- Cu₂InSb₂Sn (R3m, rhombohedral): PET-OMat-S (machine-learned potential) (remark: doubtful: it relaxed to a cell whose proportions differ from the given one's by over 8%) ΔHf 0.04 eV atom⁻¹